DFT results

Within optB86b-vdW, a sheet of BiSbTe₃ (R3m, #160) (3 layers) is found to have a theoretical VBM–CBM gap of 0.34 eV.